DFT results

Crystal  Symmetry  Functional  B0 [GPa]
tin germanide SnGe  P63mc  PET-OMAD-S (machine-learned potential)  48